Simulation summary

Crystal & Symmetry & Theory & Remark & Formation energy referenced to the P-3m1 phases of Sr$_{5}$Nb$_{4}$O$_{15}$ and Sr$_{5}$V$_{4}$O$_{15}$ [meV per atom] \\
\hline
Sr5Nb3VO15 & P3m1 & DFT (PBEsol) & doubtful: the cell and its end members may not have kept one structure & -6.83 \\